First-principles data

We ran optB88-vdW//rev-vdW-DF2 on the reaction SiF4* → SiF3* + F* on Si-terminated PtSi(011) (axes b < a < c) (remark: the same calculation in rev-vdW-DF2 missed its lab check) and found that its E<sub>TS</sub> − E<sub>IS</sub>, with the adsorbed reactant as initial state is 0.84 eV and its apparent activation barrier, referenced to the gas-phase reactant is 0.54 eV.
We ran r²SCAN+rVV10 on an initially bare In<sub>2</sub>O<sub>3</sub>(111) slab in the bixbyite structure with 3.4 O/nm² removed and 2 Cl added in place of each (in-plane supercell area: 1.78 nm2) (remark: a rebuilt layer, which a real surface needn't reach) and found that its number of broken back bonds per cell is 2.
When a nitrogen vacancy point defect sitting on the 180° wall between polar domains, wall plane (21-30), in AlN with the wurtzite (B4) structure (IDB* wall with one kink per 2.5 unit cells, moving by kink propagation, q = +3, wall area per defect 123 Å²) is calculated with r²SCAN on r²SCAN+rVV10 geometries (remark: not checked against measurements), the domain-wall motion barrier without the defect, for the same wall area is 1.519 eV.
When O-site N in amorphous In-Zn mixed oxide ([In]:[Zn] = 5:1) (fourfold O site in the pristine host, with Zn at 2.07 Å and In at 2.16, 2.19 and 2.33 Å) is calculated with HSE06 (remark: a learned potential made the glass; not checked against measurements, and a related check on crystals missed; one site in one model), the reaction energy for filling the oxygen vacancy with ½N<sub>2</sub> (charge state 0 → -1, Fermi level at the CBM, negative if favorable) is 0.51 eV and the reaction energy for filling the oxygen vacancy with ½N<sub>2</sub> (charge state +2 → -1, Fermi level at the CBM, negative if favorable) is 2.25 eV.
We ran one-shot HSE06 on r²SCAN+rVV10 orbitals and geometries on an unsupported 6-cation-layer Hf<sub>0.5</sub>Zr<sub>0.5</sub>O<sub>2</sub> (010) slab cleaved from the monoclinic P21/c phase (alternately stacked Hf and Zr planes, NH replacing O at a coverage of 2 per 27 Å² cell on each face) (remark: not checked against measurements) and found that its surface formation energy (mean of both faces, relative to the crystal and free NH3 and H2O at 0 K) is 2.6 J/m^2, its energy with respect to the bulk monoclinic (P21/c) phase and isolated NH<sub>3</sub> and H<sub>2</sub>O molecules at 0 K is 706.6 meV per cation and its reaction energy ΔE per replacement of O with NH on the pristine film, consuming NH<sub>3</sub> and releasing H<sub>2</sub>O (negative if favourable) is 0.996 eV.
We ran harmonic transition-state theory on r²SCAN+rVV10//rev-vdW-DF2 on the reaction cyclo[C(CH2CH3)(SiH2)CHCHCHCH]* → cyclo[C(CH2CH3)(SiH)CHCHCHCH]* + H* on Ni-terminated δ-Ni2Si(100) (axes b < a < c) (remark: the same calculation in rev-vdW-DF2 missed its lab check on barriers) and found that its log10 of the rate constant of the forward reaction in s⁻¹ at 200 °C is 11.9, its log10 of the rate constant of the forward reaction in s⁻¹ at 300 °C is 12.2, its log10 of the rate constant of the forward reaction in s⁻¹ at 400 °C is 12.4 and its log10 of the reverse rate constant in s⁻¹ at 300 °C, per site at unit coverages is 11.4.
When Ge on Si's site in TiSi (space group Pnma) is calculated with PBEsol + defect scattering theory (remark: not checked against measurements; only the initial slope, as a whole at.% may add far less), the Tr(Δρ<sub>0</sub>)/(3c) (c → 0) is 0.851 μΩ cm per at.%.
We ran r²SCAN+rVV10 on polar orthorhombic HfO<sub>2</sub> (space group 29) with cation-site Ca at 6.25% and compensating O vacancies on 3.12% of the O sublattice (ε<sub>biax</sub> = -2%, (001) film, one Hf<sub>30</sub>Ca<sub>2</sub>O<sub>62</sub> SQS, monodomain, axes: 1 long, 3 along P (P = 0 in fluorite)) (remark: not checked against measurements) and found that its C44 is 94 GPa, its C55 is 91 GPa and its C66 is 129 GPa.
We ran HSE06 on Y2Ni12As7 (space group P-6) (r2SCAN structure) and found that its ρ₀λ product along a (constant mean free path approximation) is 46.9 ×10⁻¹⁶ Ω m², its (ρ₀λ)_c, constant mean free path is 14.0 ×10⁻¹⁶ Ω m² and its ρ·λ (constant-MFP model, with ρ taken as 3/Tr σ) is 26.3 ×10⁻¹⁶ Ω m².
We ran PBEsol + Boltzmann transport with a constant mean free path on Ga<sub>3</sub>Rh (space group P4<sub>2</sub>/mnm, no. 136) (r2SCAN-relaxed structure) (remark: not checked against measurements) and found that its transverse ordinary magnetoresistance Δρ/ρ<sub>0</sub> (three-axis mean, B × mean free path = 100 T·nm) is 2.3 %, its transverse ordinary magnetoresistance Δρ/ρ<sub>0</sub> (three-axis mean, B × mean free path = 1000 T·nm) is 88 %, its longitudinal orbital magnetoresistance Δρ/ρ at Bℓ = 100 T nm, averaged over three axes is 0.94 % and its longitudinal orbital magnetoresistance Δρ/ρ at Bℓ = 1000 T nm, averaged over three axes is 22 %.
When the uncharged aqueous species [TiF<sub>3</sub>(OH)(H<sub>2</sub>O)<sub>2</sub>] (singlet state, distorted octahedral geometry) is calculated with B3LYP-D4/C-PCM with no outer waters, the O-H bond distance (most positive H) is 0.972 angstrom, the ZPE correction is 177.0 kJ mol⁻¹ and the CN of Ti is 6.
We ran r²SCAN+rVV10 on polar orthorhombic (Pca21) HfO<sub>2</sub> with Y on 6.25% of the cation sites and Nb on 6.25% of the cation sites (stress-free cell, one SQS of composition Hf<sub>28</sub>Y<sub>2</sub>Nb<sub>2</sub>O<sub>64</sub>, uniform +P to -P reversal, polar ↔ spacer layers) (remark: this method missed its lab check; another path to the same state is lower; real films switch at far lower fields) and found that its theoretical intrinsic coercivity from the steepest slope of the polarization-reversal path, forward is 14.9 MV/cm and its intrinsic coercive field for backward switching, from the steepest slope of the energy path is 15.0 MV/cm.